Computed values

We ran PET-MAD-S 1.6 (machine-learned potential) on a tetragonal intermetallic Ta$_{4}$Mo$_{5}$(110) slab (I4/mmm) (20.3 Å film) and found that its surface energy per unit area is 2.76 J m⁻². We ran r2SCAN+rVV10 on a WC-type tantalum(III) nitride(11$\bar{2}$0) slab (7.3 Å film) (remark: doubtful: it includes the strain energy of another functional's geometry) and found that its surface energy per unit area is 3.76 J m⁻². When the (11-20) surface of Mg4PtPdGe2 (P-6m2) (6.6 Å film) is calculated with r2SCAN+SOC (remark: doubtful: it includes the strain energy of another functional's geometry), the surface energy per unit area is 1.00 J m⁻². When a (110) slab of K2RbP (Fm-3m) (11.2 Å thick layer) is calculated with r2SCAN+SOC, the surface energy per unit area is 0.31 J m⁻².